Calculated properties

We ran GGA-PBEsol on cobalt on the silicon site (Co_Si) (next to 1 Si and 3 Sn) in ordered Si0.5Sn0.5 (space group P3m1, #156) (1 out of 12) and found that its ΔE_sub is 1.11 eV.

We ran revPBE+D3(BJ) on carbon on the nitrogen site (C_N) (next to 1 Al and 3 Ga) in ordered Ga0.5Al0.5N (space group R3m, #160) (1 out of 14) (remark: doubtful: it includes the strain energy of another functional's geometry) and found that its ΔE_sub is 4.13 eV.

We ran r2SCAN meta-GGA on bismuth on the germanium site (Bi_Ge) (6-fold site) in Ge3 N8 Si2 Zr1 (space group Imm2, #44) (1 out of 6) (remark: doubtful: it includes the strain energy of another functional's geometry) and found that its ΔE_sub is 4.78 eV.

We ran GGA-PBE on tellurium on the arsenic site (Te_As) in As1 Ga1 (1 out of 16) and found that its ΔE_sub is 0.79 eV.

When aluminum on the gallium site (Al_Ga) (next to 4 Sb) in As1 Ga2 In2 Sb3 (space group P1, #1) (1 out of 8) is calculated with r2SCAN meta-GGA, the ΔE_sub is -0.07 eV.

We ran PBEsol+D3 on antimony on the magnesium site (Sb_Mg) in ordered Mg0.5Cd0.5Te (space group R3m, #160) (biaxial ε∥ = -2% in (0001) ({111} in cubic indices), 1/7 substitution) (remark: doubtful: it includes the strain energy of another functional's geometry) and found that its ΔE_sub is 3.40 eV.

When tantalum on the titanium site (Ta_Ti) in Cr1 N2 Ti1 (space group R-3m, #166) (1 out of 7) is calculated with WC (remark: doubtful: it includes the strain energy of another functional's geometry), the ΔE_sub is 1.60 eV.

When Si substituting for Ga in Li2AuGa (space group F-43m) (1 in 8) is calculated with MACE-MPA-0 (machine-learned potential), the ΔE_sub is 0.24 eV.

We ran SevenNet-0 (machine-learned potential) on indium on the aluminum site (In_Al) in Zr2AlN MAX phase (1 out of 8) and found that its ΔE_sub is -0.01 eV.

We ran GGA-PBEsol on Zr substituting for La in LaB6 (space group Pm-3m) (1 in 4) (remark: doubtful) and found that its ΔE_sub is 3.18 eV.

When copper on the cadmium site (Cu_Cd) (site 3 of 3) in ordered Cd0.5Zn0.5Te (space group P3m1, #156) (1 out of 9) is calculated with PET-OMAD-S (machine-learned potential), the ΔE_sub is 0.88 eV.

When cadmium on the gallium site (Cd_Ga) (site 1 of 2) in ordered Ga0.25Al0.75N (space group Cm, #8) (1 out of 4) is calculated with GGA-PBEsol, the ΔE_sub is 4.12 eV.

When cadmium on the indium site (Cd_In) (next to 3 P and 1 Sb) in Al4 As1 In4 P4 Sb3 (space group R3m, #160) (1 out of 8) is calculated with PET-OMat-S (machine-learned potential), the ΔE_sub is 0.51 eV.

We ran GGA-PBE on silver on the magnesium site (Ag_Mg) (10-fold site) in Bi1 Ga1 Mg4 (space group R-3m, #166) (1 out of 16) (remark: doubtful: it includes the strain energy of another functional's geometry) and found that its ΔE_sub is 0.06 eV.

We ran vdW-DF on bismuth on the tin site (Bi_Sn) in Se4 Sn1 Zr1 (space group P-3m1, #164) (1 out of 4) (remark: doubtful: it includes the strain energy of another functional's geometry) and found that its ΔE_sub is 0.76 eV.

When lead on the zirconium site (Pb_Zr) in ordered Hf0.5Zr0.5N (space group R-3m, #166) (1 out of 7) is calculated with r²SCAN+rVV10 (remark: doubtful: it includes the strain energy of another functional's geometry), the ΔE_sub is 6.76 eV.

When arsenic on the carbon site (As_C) in C1 Si5 (space group C2/m, #12) (1 out of 6) is calculated with r2SCAN meta-GGA, the ΔE_sub is -0.79 eV.

When carbon on the nitrogen site (C_N) in Mo1 N2 Ti1 (space group P-3m1, #164) (1 out of 18) is calculated with PET-MAD-S 1.6 (machine-learned potential), the ΔE_sub is 1.52 eV.

When Fe substituting for Al in In2AlGaP2As2 (space group Fmm2) (1 in 4) is calculated with PET-OMat-S (machine-learned potential), the ΔE_sub is 1.94 eV.

When titanium on the zirconium site (Ti_Zr) in N1 Zr1 (space group P6_3/mmc, #194) (1 out of 18) is calculated with PET-OMAD-S (machine-learned potential), the ΔE_sub is 0.52 eV.

When Ta substituting for Ti in rock-salt TiC (space group Fm-3m) (1 in 16) is calculated with GGA-PBEsol, the ΔE_sub is -0.03 eV.

We ran SevenNet-0 (machine-learned potential) on manganese on the hafnium site (Mn_Hf) in C3 Hf1 Ta2 (space group I4/mmm, #139) (1 out of 5) and found that its ΔE_sub is 3.12 eV.

When S substituting for P (next to 3 Ga and 1 In) in InGa5P3As3 (space group Pm) (1 in 6) is calculated with PET-OMat-S (machine-learned potential), the ΔE_sub is -0.03 eV.

We ran GGA-PBEsol on Ga substituting for Au (site 1 of 3) in Au5CuSn6 (space group C2/m) (1 in 15) and found that its ΔE_sub is 0.38 eV.

When arsenic on the phosphorus site (As_P) in Ba1 Mn2 P2 (space group I4/mmm, #139) (1 out of 10) is calculated with r2SCAN meta-GGA (remark: doubtful: it includes the strain energy of another functional's geometry), the ΔE_sub is 0.50 eV.

When Al substituting for Hf (site 1 of 2) in HfSeS (space group P3m1) (1 in 8) is calculated with GGA-PBE (remark: doubtful: it includes the strain energy of another functional's geometry), the ΔE_sub is 2.99 eV.

We ran GGA-PBE on B substituting for O in NbO (space group Pm-3m) (1 in 12) (remark: doubtful: it includes the strain energy of another functional's geometry) and found that its ΔE_sub is 5.36 eV.

When silicon on the phosphorus site (Si_P) in As1 Li2 P1 Zn2 (space group R3m, #160) (biaxial ε∥ = +1.2% in (0001) ({111} in cubic indices), 1/4 substitution) is calculated with SevenNet-l3i5 (machine-learned potential), the ΔE_sub is 1.35 eV.

We ran r2SCAN meta-GGA on lithium on the gallium site (Li_Ga) in Fe1 Ga1 (space group Pm-3m, #221) (1 out of 16) and found that its ΔE_sub is -0.52 eV.

We ran r²SCAN+rVV10 on mercury on the gallium site (Hg_Ga) (site 2 of 2) in ordered Ga0.75Al0.25As (space group P-4m2, #115) ((001)-oriented, in-plane biaxial strain of +1%, 1 of 12 sites doped) (remark: doubtful: it includes the strain energy of another functional's geometry) and found that its ΔE_sub is 1.79 eV.

When boron on the carbon site (B_C) in C2 Si1 Ta1 (space group P-4m2, #115) (1 out of 16) is calculated with GGA-PBE, the ΔE_sub is 0.48 eV.

We ran PET-OMat-S (machine-learned potential) on lead on the aluminum site (Pb_Al) in Al3 Lu1 (space group P6_3/mmc, #194) (1 out of 18) and found that its ΔE_sub is 1.10 eV.